Simulation summary

## monoclinic zirconia, substitutional Fe on the Zr site, charge 0, spin 2, about C1 symmetry, nucleus: O with 1 Fe at 1.88 Å and 2 Zr at 2.10 Å, 1.88 Å from the atom with the most spin
DFT-HSE06 results
remark: the ground state is unsure
isotropic ¹⁷O HFCC: -4.37 MHz
oxygen-17 anisotropic hyperfine constant b, defined by A∥ = a + 2b: 4.32 MHz
nuclear quadrupole coupling constant of ¹⁷O: -6.10 MHz
quadrupolar asymmetry parameter ηQ: 0.22
site spin magnetisation (Voronoi-cell integration): -0.043 electrons
PAW-sphere s spin population of the atom: 0.001 electrons

## corundum (alumina), complex of substitutional Si on the Al site and H in an interstitial position, charge +1, spin 1/2, about C1 symmetry, nucleus: O with 4 Al at 1.87 to 1.97 Å and 1 H at 2.01 Å, 2.01 Å from the atom with the most spin
PBEsol on HSE06 geometries results
remark: this charge is never the stable one
isotropic ¹⁷O HFCC: -40.1 MHz
oxygen-17 anisotropic hyperfine constant b, defined by A∥ = a + 2b: -10.2 MHz
nuclear quadrupole coupling constant of ¹⁷O: 1.84 MHz
site spin magnetisation (Voronoi-cell integration): 0.059 electrons

## α-quartz silica, substitutional C on the Si site, charge +1, spin 1/2, about C1 symmetry, nucleus: O with 1 Si at 1.66 Å, with the most spin
r2SCAN on HSE06 geometries results
remark: in a test radical the isotropic part was over 25% off the all-electron value
isotropic ¹⁷O HFCC: -93.4 MHz
oxygen-17 anisotropic hyperfine constant b, defined by A∥ = a + 2b: -132 MHz

## zircon-type hafnium silicate, antisite Si on the Hf sublattice, charge +1, spin 1/2, about C1 symmetry, nucleus: O with 1 Si at 1.67 Å and 1 Hf at 2.15 Å, with the most spin
r2SCAN on HSE06 geometries results
remark: a lower, rearranged state exists; in a test radical the isotropic part was over 25% off the all-electron value
isotropic ¹⁷O HFCC: -80.0 MHz
oxygen-17 anisotropic hyperfine constant b, defined by A∥ = a + 2b: -96.6 MHz

## baddeleyite-type hafnium oxide, complex of substitutional F on the O site and F in an interstitial position, charge -1, spin 1/2, on the O site with 3 Hf at a mean 2.08 Å, about C1 symmetry, nucleus: O with 4 Hf at 2.12 to 2.30 Å, 2.12 Å from the atom with the most spin
DD-PBE0 on HSE06 geometries results
isotropic ¹⁷O HFCC: -2.90 MHz
oxygen-17 anisotropic hyperfine constant b, defined by A∥ = a + 2b: -5.57 MHz
nuclear quadrupole coupling constant of ¹⁷O: 0.29 MHz
site spin magnetisation (Voronoi-cell integration): 0.078 electrons

## orthorhombic disilicon dinitride oxide in #36, complex of a vacant Si site and H in an interstitial position, charge -2, spin 1/2, about C1 symmetry, nucleus: O with 2 Si at 1.62 to 1.63 Å, 2.7 Å from the atom with the most spin
PBEsol on HSE06 geometries results
isotropic ¹⁷O HFCC: -1.72 MHz
oxygen-17 anisotropic hyperfine constant b, defined by A∥ = a + 2b: -1.71 MHz
nuclear quadrupole coupling constant of ¹⁷O: -4.94 MHz
site spin magnetisation (Voronoi-cell integration): 0.009 electrons

## cubic indium oxide, complex of substitutional Sn on the In site and a vacant In site, charge -1, spin 1/2, on the In site with 6 O at a mean 2.18 Å and the In site with 6 O at a mean 2.19 Å, about C1 symmetry, nucleus: O with 3 In at 2.10 to 2.13 Å, 3.04 Å from the atom with the most spin
PBEsol on HSE06 geometries results
remark: this charge is never the stable one
isotropic ¹⁷O HFCC: -11.1 MHz
oxygen-17 anisotropic hyperfine constant b, defined by A∥ = a + 2b: -20.6 MHz
nuclear quadrupole coupling constant of ¹⁷O: 1.40 MHz
site spin magnetisation (Voronoi-cell integration): 0.139 electrons

## monoclinic IGZO in #10, complex of substitutional N on the O site and antisite Zn on the Ga sublattice, Ga and Zn ordered in rows, charge +1, spin 1/2, on the O site with 2 Ga and 2 Zn at a mean 1.99 Å, about Cs symmetry, nucleus: O with 1 Ga at 1.88 Å and 3 Zn at 1.96 to 2.20 Å, 3.25 Å from the atom with the most spin, mean of 2 alike
PBEsol on HSE06 geometries results
remark: this charge is never the stable one
isotropic ¹⁷O HFCC: -4.21 MHz
oxygen-17 anisotropic hyperfine constant b, defined by A∥ = a + 2b: -2.38 MHz
nuclear quadrupole coupling constant of ¹⁷O: 2.65 MHz
site spin magnetisation (Voronoi-cell integration): 0.014 electrons

## β-gallium oxide in #12, substitutional P on the O site, charge 0, spin 1/2, on the O site with 3 Ga at a mean 1.91 Å, about Cs symmetry, nucleus: O with 3 Ga at 1.84 to 1.96 Å, 3.16 Å from the atom with the most spin, mean of 2 alike
r2SCAN on HSE06 geometries results
remark: this charge is never the stable one; in a test radical the isotropic part was over 25% off the all-electron value
isotropic ¹⁷O HFCC: -18.6 MHz
oxygen-17 anisotropic hyperfine constant b, defined by A∥ = a + 2b: -4.31 MHz

## B4 zinc oxide, complex of substitutional Ga on the Zn site and a vacant Zn site, charge +1, spin 1, about Cs symmetry, nucleus: O with 3 Zn at 1.89 to 1.91 Å, 3.49 Å from the atom with the most spin
r2SCAN on HSE06 geometries results
remark: in a test radical the isotropic part was over 25% off the all-electron value
isotropic ¹⁷O HFCC: -9.41 MHz
oxygen-17 anisotropic hyperfine constant b, defined by A∥ = a + 2b: -9.21 MHz

## HfZrO4 in Pc, Ge on Hf's site, polar orthorhombic phase, Hf and Zr in alternate (001) planes, charge +1, spin 1/2, about C1 symmetry, nucleus: O with 2 Hf at 2.01 to 2.24 Å and 1 Zr at 2.15 Å, 2.76 Å from the atom with the most spin
DFT-HSE06 results
isotropic ¹⁷O HFCC: -7.90 MHz
oxygen-17 anisotropic hyperfine constant b, defined by A∥ = a + 2b: -7.48 MHz
nuclear quadrupole coupling constant of ¹⁷O: 1.68 MHz
quadrupolar asymmetry parameter ηQ: 0.52
site spin magnetisation (Voronoi-cell integration): 0.042 electrons
PAW-sphere s spin population of the atom: 0.001 electrons